Simulation summary

* reaction Ir(MeCp)(chd)* → Ir(cyclo[C(CH2)CHCHCHCH])(chd)* + H* on Ir(111), chd: 1,3-cyclohexadiene: harmonic transition-state theory on RPBE//rev-vdW-DF2 (remark: an adsorbate's ring lies on the surface, and has nearly left its metal) log10 of the backward rate constant in s⁻¹ (300 °C, per site at unit coverages) -5.4
* the reaction SiClCH2CHCH2* → SiCH2CHCH2* + Cl* on Co/Si-terminated CoSi2(110): harmonic transition-state theory on r2SCAN+rVV10//rev-vdW-DF2 (remark: the same calculation in rev-vdW-DF2 missed its lab check on barriers) log10 of the backward rate constant in s⁻¹ (300 °C, per site at unit coverages) 7.9
* HI* → H* + I* on I-precovered Mo(321) (6.3 I atoms/nm²), periodic surface cell of 1.11 square nanometres: harmonic transition-state theory on RPBE//rev-vdW-DF2 log10 of the backward rate constant in s⁻¹ (300 °C, per site at unit coverages) -2.3
* AlH(CH$_{3}$)$_{2}$* → AlH(CH$_{3}$)* + CH$_{3}$* on Al/Sc-terminated Al$_{3}$Sc(111) with 10.3 Sc/nm² preadsorbed, periodic surface cell of 1.16 square nanometres: harmonic transition-state theory on rev-vdW-DF2 (remark: this method missed its lab check on clean surfaces' barriers; an adsorbed state may be short-lived; the program warned about an electronic state; further bonds break past the saddle) log10 of the backward rate constant in s⁻¹ (300 °C, per site at unit coverages) 9.9